Computed values

Within r2SCAN, triclinic MoCu$_{8}$Ag$_{16}$P$_{7}$Se$_{32}$ [P1] (remark: the magnetic order is undecided) is found to have a magnetic moment per atom of 0.02 μ_B/atom.